Simulation summary

## TaAgS2 (space group P63/mmc), neutral Ag vacancy, 32-atom cell
r²SCAN results
mean outward shift of the defect site's first shell of neighbours: -0.041 Å
largest shift of a host atom: 0.041 Å

## BaSr4Ca8(010) surface (space group No. 12), thickness t = 8.5 Å
PBEsol results
work function: 2.6 eV

## Hf5ZrRu6(010) surface (space group No. 65), thickness t = 13.6 Å
r²SCAN results
surface energy: 2.5 J/m²

## Au4Hf2ZrSn4 (space group No. 121), neutral gold interstitial (Au_{i}), 33-atom simulation cell, with respect to the elemental phases
PET-MAD-S 1.6 (machine-learned potential) results
formation energy: 0.5 eV

## Ta3B4 (space group No. 71), molybdenum substituting for tantalum (MoTa) (12-fold site), 1 of 15 replaced
PBEsol results
density of states within about 0.4 eV of the Fermi level: 0.285 states/eV per atom

## GdCuS2 (space group P21/c), (100) surface, 12.5 Å film
HSE12s results
net magnetic moment: 1.8 μB per atom

## AuSbTe (space group No. 15)
r²SCAN results
volume: 28 Å³ per atom

## RbMgBi (space group No. 129), selenium substituting for bismuth (SeBi), 1 of 8 replaced
HSE06 results
remark: doubtful: it includes the strain energy of another functional's geometry
substitution energy: -0.6 eV

## Au4Ga3Sn3 (space group No. 156), neutral gold monovacancy (VAu) (site 4 of 4), 40-atom simulation cell, with respect to the elemental phases
PET-MAD-S 1.6 (machine-learned potential) results
formation energy: 0.9 eV

## Ti4CuAl5 (space group No. 156)
vdW-DF2 results
density of states within about 0.4 eV of the Fermi level: 0.797 states/eV per atom

## LiAuS2 (space group C2/m), (100) surface, 6.7 Å film
r²SCAN results
electron affinity: 5.3 eV

## Ti2V2AlN3 (space group No. 194), oxygen substituting for nitrogen (O_{N}) (next to 6 Ti), dopant: O, 16.7%
HSE06 results
density of states within about 0.4 eV of the Fermi level: 0.359 states/eV per atom

## V5Pd(100) surface (space group No. 12), thickness t = 13.3 Å
HSE06 results
work function: 4.0 eV

## orthorhombic NiGe(001) surface, thickness t = 5.7 Å
PBEsol results
density of states within about 0.2 eV of the Fermi level: 0.562 states/eV per atom

## Sn2Ge3STe4 (space group No. 8)
r²SCAN results
volume: 30 Å³ per atom

## Ta4Rh, (110) film, about 10 Å thick ({310} on the underlying cubic axes)
TASK results
density of states within about 0.2 eV of the Fermi level: 1.011 states/eV per atom